DFT results

Calculations on a H interstitial defect (H_i) in C-type lanthana (Δμi = 0 for all elements, relative to the elemental phases) with r2SCAN with HSE06 band edges (remark: a lower state may be missing; not checked against measurements) yield an E_form (EF at midgap) of -0.19 eV and a thermodynamically stable charge state at EF = E_VBM + Eg/2 of 1 e.
With transition-state theory on rev-vdW-DF2//r2SCAN+rVV10, we obtain for the reaction O-H* + MoO2Br2 → O-MoOBr2(OH)* on a-SiO2 with a surface OH coverage of 4.1 per nm² (supercell area 1.45 nm², p_gas = 10 Pa) (remark: this method missed its lab check on sticking probabilities; one patch of a glass that a learned potential made; the slab has a lower form; with estimated vibrations) a decadic logarithm of the rate coefficient in s⁻¹ for reaction out of the adsorbed state at 250 °C of 7.5.
Calculations on the reaction SiMe3Cl → SiC3H9* + Cl* (SiMe3Cl = chlorotrimethylsilane) on a-Al2O3 with a surface OH coverage of 7.2 per nm² (1.11 nm² supercell) with ωB97M-V//r2SCAN+rVV10 (remark: r2SCAN+rVV10 missed its lab check on barriers; one patch of a glass that a learned potential made; the slab has a lower form) yield an ETS − EIS, with the adsorbed state as initial state (IS) of 0.75 eV and a ΔETS (vs. separated reactants) of 0.01 eV.
Calculations on a Ga atom (bonded to 5 O; to 6 O without the defect; 4.00 Å from the defect) at an O vacancy holding one H (charge -1; as H on metal; the missing O was bonded to 4 In; nearest metals In at 1.9 Å, In at 2.4 Å, In at 2.7 Å, In at 2.9 Å and In at 3.5 Å) in amorphous 2:1:1 indium-gallium-zinc oxide with r2SCAN meta-GGA (remark: not checked against measurements; a learned potential made the glass; it may ionize in a larger cell; metals trap two of the electrons, and in HSE06 such forms are almost never as stable as charge +1; without the cell's charged background, about 0.2 eV higher per unit of positive charge; with the core hole its sign may differ) yield an initial-state gallium 1s core-electron binding energy minus its mean value in the film without defects of 0.17 eV and an initial-state ΔBE(Ga 1s) vs. the same atom without the defect of 0.30 eV.
Calculations on Si2H6 adsorbed on the Co/Si termination of CoSi(100) with r2SCAN+rVV10//rev-vdW-DF2 (remark: the same calculation in rev-vdW-DF2 missed its lab check; some starts fell apart, so it may be short-lived; the slab's lower magnetic state isn't used) yield an adsorption energy (negative values indicate binding) of -2.67 eV and a formation energy w.r.t. SiH4(g) + H2(g) of -2.54 eV.
Calculations on the reaction Mo((CH3)3CN)2(HN(CH3)2)N* → Mo((CH3)3CN)2N* + HN(CH3)2* on Mo/N-terminated β-Mo2N(001) with rev-vdW-DF2 (remark: this method missed its lab check; the program warned about an electronic state) yield a reaction barrier measured from the adsorbed reactant of 0.27 eV.
Calculations on a suspended 0.63 nm diameter [110]-oriented nanowire of iridium (Ir) (space group No. 225) (6 atoms in one repeat length) with r2SCAN meta-GGA (remark: this method missed its lab check on elements' work functions; the relaxation wasn't fully converged; magnetic here, unlike the bulk, perhaps spuriously) yield a work function Φ of 5.15 eV.
With transition-state theory on rev-vdW-DF2//r2SCAN+rVV10, we obtain for the reaction O-H* + Hf(NMe2)4 → O-Hf(NMe2)3* + HNMe2 (Hf(NMe2)4 = tetrakis(dimethylamido)hafnium) at a full inhibitor layer of aniline (bound by aniline + OH* → C6H6N* + H2O; 3.6 per nm²), less one molecule per cell, on wurtzite-type CoO(0001) surface with a bridging OH coverage of 5.7 nm⁻² (model of the native oxide of Co) (supercell area 1.40 nm², p_gas = 10 Pa) (remark: not checked against measurements; the reference layer relaxed to a lower form; this method nearly closes the oxide's gap; with estimated vibrations) a decadic logarithm of the rate coefficient in s⁻¹ for reaction out of the adsorbed state at 250 °C of 0.5.
With binary-encounter-Bethe (BEB) theory on Hartree-Fock orbitals with an ωB97M-V threshold, we obtain for gaseous Ga(acac)2 (name: bis(acetylacetonato)gallium) (remark: not checked against measurements) a Maxwellian electron-impact ionization rate coefficient at Te = 2 eV of 2.2e-15 m³/s, a Maxwellian electron-impact ionization rate coefficient at Te = 3 eV of 8.9e-15 m³/s, a Maxwellian electron-impact ionization rate coefficient at Te = 5 eV of 4.1e-14 m³/s and a Maxwellian electron-impact ionization rate coefficient at Te = 10 eV of 2e-13 m³/s.
Calculations on an O atom (bonded to 1 In and 3 Zn; 3.01 Å from the defect) at interstitial H (charge -1; as a hydroxyl; nearest metals Zn at 2.3 Å, Zn at 2.4 Å, Zn at 2.8 Å, Zn at 2.8 Å and In at 2.8 Å) in amorphous 5:1:6 indium-gallium-zinc oxide with r2SCAN meta-GGA (remark: such values missed their lab check; a learned potential made the glass; it may ionize in a larger cell; metals trap two of the electrons, and in HSE06 such forms are almost never as stable as charge +1; includes a lasting rearrangement of the glass; the sign means little, as η is near 1) yield a nuclear quadrupole coupling constant C_Q of ¹⁷O of -2.66 MHz and an electric field gradient asymmetry parameter of 0.94.
With PBE0-D3(BJ)//ωB97X-D3(BJ), we obtain for the gas-phase dissociative electron attachment e⁻ + HfCl3(OPh) → HfCl2(OPh)⁻ + Cl (remark: not checked against measurements) a minimum energy thermochemically required for the reaction at 0 K of 4.15 eV.
With HSE06 hybrid DFT, we obtain for Ba at a substitutional site (BaC) in carbon (C) (space group No. 227) (remark: not converged with the cell's size) an E_ZPL (electron capture, initial charge +1) of 3.59 eV, a reorganization energy for electron capture by the q = +1 defect of 0.30 eV, a mean phonon energy Eph for capture of an electron by the +1 charge state of 78 meV, a Huang–Rhys factor (lower bound) for electron capture in the +1 charge state of 3.8, a classical barrier for nonradiative electron capture in the +1 charge state of 8.96 eV and an emission peak energy for radiative electron capture in charge state +1 of 3.29 eV.
Calculations on O* on Mo(110) with 6.8 pre-adsorbed O* per nm² (surface cell area 1.75 nm²) with r2SCAN+rVV10//rev-vdW-DF2 (remark: the same calculation in rev-vdW-DF2 missed its lab check on clean surfaces) yield a formation energy w.r.t. H2O(g) + H2(g) of -1.53 eV.
With scalar-relativistic r2SCAN, we obtain for an isolated pair of neutral F and Br atoms (lowest electronic state found, spin-unrestricted) a Nα − Nβ at R = 1.1 Å of 0.00, a Nα − Nβ at R = 1.2 Å of 0.00, a Nα − Nβ at R = 1.3 Å of 0.00, a Nα − Nβ at R = 1.4 Å of 0.00, a Nα − Nβ at R = 1.5 Å of 0.00 and a Nα − Nβ at R = 1.6 Å of 0.00.
Calculations on a normal Si-O bond near the amorphous SiO2/amorphous InGaZnO4 interface (model 2) (2.1 Å into the amorphous SiO2 from interface 1, total charge 0, reaction: Si-O + NH3 → Si-NH2 + H-O) with r2SCAN + harmonic transition-state theory (remark: one path at one site in one model; may include a change elsewhere in the stack; only H's modes are counted, with one too many at the saddle; no tunnelling; not checked against measurements) yield a hydrogen-to-deuterium isotope effect on the forward reaction rate at 125 °C of 1.8, a hydrogen-to-deuterium isotope effect on the forward reaction rate at 400 °C of 1.4, a H/D KIE for the reverse step at 125 °C of 1.5 and a H/D KIE for the reverse step at 400 °C of 1.3.
Calculations on Cu(111)-supported Au5 cluster (putative global minimum, unreacted with the surface) with r2SCAN+rVV10 (remark: this method missed its lab check; a larger cell may hold a lower, longer shape) yield an energy per atom to break the cluster up completely into isolated adatoms on the surface of 0.18 eV, a detachment energy of one atom to an isolated adatom of 0.31 eV, a formation energy per atom relative to the bulk metal of 0.18 eV, an Eb = (E_slab + n E_atom − E_cluster/slab)/n of 3.64 eV and an E_3 + E_2 − EN (adsorbed clusters, N the total number of atoms) of 0.41 eV.
With PBE0-D3(BJ), we obtain for the gas-phase reaction Ni2Cl4 → 2 NiCl2 (remark: not checked against measurements; a ground state's spin is unsure) a ΔH_diss at 298 K of 131.2 kJ mol⁻¹ and a reaction entropy at 298 K and 1 bar of 146 J/(mol K).
Calculations on the gas-phase reaction HfF3Cl → HfF3 + Cl with a collision-limit estimate on ωB97M-V//PBE0-D3(BJ) (remark: not checked against measurements) yield an upper-limit estimate of log10(k∞ / s⁻¹) at T = 200 °C of -39.9, an upper-limit estimate of log10(k∞ / s⁻¹) at T = 300 °C of -30.0 and an upper-limit estimate of log10(k∞ / s⁻¹) at T = 400 °C of -23.1.
Calculations on an O atom (bonded to 4 Zn at 1.92 to 2.09 Å) in amorphous 1:1:2 indium-gallium-zinc oxide (pristine structure from quench run 2) with HSE06 on r2SCAN geometries (remark: such values missed their lab check; a learned potential made the glass) yield a nuclear quadrupole coupling constant C_Q of ¹⁷O of 2.48 MHz.
Calculations on the aqueous cleavage of the Si-Si bond of Si(OH)3-SiH3 (a cluster model of silicon) by water (helped by NH3) (3 further explicit waters, etchant at 1 mol/L, associative path) with PBE0-D3(BJ)/SMD//B3LYP-D4 (remark: this method missed its lab check) yield a Δ‡G at 25 °C (greatest increase from the reactants or any preceding local minimum) of 60.1 kJ mol⁻¹ and a lg(k/s⁻¹) per bond from Eyring theory at 25 °C and c(etchant) = 1 mol/L of 2.3.
Calculations on Co-doped m-ZrO2 (P21/c), 3.12 cat% Co, with 1.56% compensating O vacancies (unstressed, disorder represented by a single Zr31CoO63 quasirandom cell) with HSE06 hybrid DFT yield a tr(ε^S)/3 (static, relative) of 19.0, a smallest principal static relative permittivity, strain-clamped of 16.2, an intermediate principal low-frequency dielectric constant at constant strain, ionic plus electronic of 19.8 and an ε_max^S (static, largest principal value) of 21.1.
With r2SCAN on r2SCAN+rVV10 geometries, we obtain for the reaction Si-CH3 + NH3 → Si-NH2 + CH4 of one molecule with one Si-CH3 bond in organosilica glass (SiCOH) with Si:CH3 = 3:2 (model composition Si27C18O45H54) (for one representative 1.83 Å Si–C bond, attacked Si coordinated by 3 O and 1 C, leaving C by 3 H and 1 Si, at 108°, 111° and 113° to the breaking bond) (remark: the same calculation in r2SCAN+rVV10 missed its lab check on reaction energies; the glass is a bond-switching model) a reaction energy E_rxn (w.r.t. the isolated molecule and bare glass, by-product outgassed, negative if downhill) of -0.81 eV.
With r2SCAN on r2SCAN+rVV10 geometries, we obtain for intact adsorbed AlHMe2 on β-Si3N4(0001) (6.0 NH2/nm², 6.0 NH/nm²) (coverage = 0.67/nm2) a ΔE_vac (adsorbate-covered minus adsorbate-free surface) of 0.92 eV.
Calculations on gadolinium-doped AlN, hexagonal BN-like polymorph with planarity enforced, 16.7% cation-site doping (lattice-matched in plane to wurtzite (0001), biaxially strained by -2%, one SQS supercell (Al40Gd8N48)) with r2SCAN meta-GGA (remark: not checked against measurements) yield a relative energy (wurtzite film = 0) of 542.1 meV per formula unit.
With DFT (PBEsol), we obtain for ruthenium metal (Ru) (space group No. 225) (under uniaxial tension along [111], all other stress components relaxed) (remark: past the first instability in r2SCAN) a true tensile stress σ at ε = 5% of 26.8 GPa, a true tensile stress σ at ε = 7.5% of 36.7 GPa, a true tensile stress σ at ε = 10% of 44.2 GPa, a true tensile stress σ at ε = 12.5% of 49.5 GPa, a true tensile stress σ at ε = 15% of 52.7 GPa and a true tensile stress σ at ε = 17.5% of 54.2 GPa.
With r2SCAN meta-GGA, we obtain for cleavage along the (110) plane of table salt (NaCl) (space group No. 225) (cleavage across an interplanar gap of 1.98 Å, exposing Na and Cl atoms on each side) a cohesive stress at a rigid separation of 0.15 Å of 2.44 GPa, a cohesive stress at a rigid separation of 0.3 Å of 3.76 GPa, a cohesive stress at a rigid separation of 0.45 Å of 4.78 GPa, a cohesive stress at a rigid separation of 0.54 Å of 4.77 GPa, a cohesive stress at a rigid separation of 0.6 Å of 4.89 GPa and a cohesive stress at a rigid separation of 0.8 Å of 4.64 GPa.
With rev-vdW-DF2, we obtain for an ordered monolayer of the thiol C4H10S (R-SH → RS* + ½ H2, R = butyl) on unmodified nickel (111) (Γ = 3.85 molecules nm⁻², 1/cell) (remark: not checked against measurements; uncertain by about 0.2 μB) a m_spin(coated FM slab) − m_spin(uncoated FM slab) of -0.4 μB per molecule.
Calculations on an O interstitial (O_i) in bixbyite indium(III) oxide (ground-state configuration in each charge state) with DD-r2SCAN (remark: not checked against measurements) yield a donor level (0/+) above Ev of 1.43 eV, a shift per unit pressure of the (+1/0) defect level measured from the valence band edge, ET − EV of -9 meV/GPa and a pressure coefficient of EC − ε(+1/0) of 45 meV/GPa.
With r2SCAN meta-GGA, we obtain for an O atom (bonded to 2 In and 1 Ga; 3.72 Å from the defect) at an O vacancy (charge +2; the missing O was bonded to 1 In, 1 Ga and 2 Zn; nearest metals Zn at 2.1 Å, In at 2.2 Å, Zn at 2.3 Å, Ga at 2.6 Å and Ga at 3.6 Å) in InGaZnO4 quenched into the amorphous state at 3 K ps⁻¹ (remark: such values missed their lab check; a learned potential made the glass; includes a lasting rearrangement of the glass) a nuclear quadrupole coupling constant C_Q of ¹⁷O of 5.17 MHz and an electric field gradient asymmetry parameter of 0.66.
With r2SCAN on r2SCAN+rVV10 geometries, we obtain for a free-standing (111) film of 5 cation layers cut from polar orthorhombic (Pca21) Hf0.5Zr0.5O2 (polar axis c, Hf and Zr in alternate planes, with 4 H2O taken up on each face per 45 Å² cell) (remark: not checked against measurements; includes the effect of the field from its faces' net charge) a surface excess energy per unit area relative to the parent crystal and gaseous H2O at 0 K, averaged over both sides of -0.219 J/m² and an energy above the monoclinic bulk (space group P21/c), with H2O referenced to the free molecule at 0 K of -7.5 meV per cation.
With CCSD(T)//ωB97X-D3(BJ), we obtain for gaseous BBr3(NCMe) (name: (acetonitrile)tribromoboron) (remark: not checked against measurements) a vertical ionization energy of 9.33 eV, an IE_ad of 8.94 eV, a vertical electron affinity of 0.29 eV, an electron affinity E(optimized neutral) − E(optimized anion) of 1.45 eV and a vertical electron detachment energy of the anion of 2.98 eV.
Calculations on the gas-phase dissociation ZrMeF⁻ → ZrF⁻ + CH3 with ωB97M-V//ωB97X-D3(BJ) (remark: not checked against measurements) yield a dissociation energy (T = 0 K) of 3.00 eV.